First-principles data

With r²SCAN, we obtain for Zn₂SeTe [R3m, no. 160] (remark: without LO-TO splitting) a highest phonon wavenumber at q = 0 (without LO–TO splitting) of 210 cm^-1.